Simulation summary

* H on NbSi2(10-12), Si-terminated and precovered with 13.7 Si adatoms/nm², periodic surface cell of 1.53 square nanometres: rev-vdW-DF2 (remark: the layer has a lower arrangement that the search missed) d(H_ads–Si_surf), shortest 1.51 Å